Computed values

Compound; Space group; System; Theory; Remark; Surface energy [J/m²]
Laves phase Mg2Ir3Si; -; (10-13) facet; r2SCAN; -; 1.77
hexagonal BaAuSi; P63/mmc; (11-24) facet; r2SCAN; -; 0.73
tetragonal Mg5Bi2Te2; P-4m2; (001) facet; r2SCAN+rVV10; -; 0.56
ScAlO3 perovskite; -; (012) facet; r2SCAN; -; 1.86
tetragonal HfV2Ga4; I4/mmm; (112) facet; r2SCAN; -; 1.76
TiCdAl2As4; I-4; (001) surface; r2SCAN; may be polar; 0.89
orthorhombic ZnB12C2; Imma; (101) facet; r2SCAN; -; 1.81
tetragonal MgZr3C2N2; I4/mmm; (100) facet; r2SCAN; -; 1.49
tetragonal Rh2ZnTe; I4/mmm; (101) facet; r2SCAN; -; 0.31
orthorhombic Nb2Fe2CoSi; Cmcm; (100) facet; r2SCAN; -; 2.56
trigonal BaCa2O3; P-3m1; (01-13) facet; r2SCAN; -; 0.65
orthorhombic BiSbS4; Cmc21; (130) facet; r2SCAN+rVV10; -; 0.44
PtSbAs; Pnma; (001) surface; r2SCAN; -; 0.86
rhombohedral ordered Hf2IrPdSnSb0.5As0.5; R3m; (10-17) facet; r2SCAN; may be polar; 1.89
CsKNa2Li12Si4O16; I4/m; (101) surface; r2SCAN; may be polar; 0.83
monoclinic TaW3Ir4Pt4; C2/m; (10-1) facet; r2SCAN; -; 2.43